First-principles data

AlB2-type HfB2 (P6/mmm)
functional: LDA
bulk modulus: 278 GPa
lab value: bulk modulus = 222 GPa

luzonite AlGa3As4 (P-43m)
functional: PBEsol
bulk modulus: 70 GPa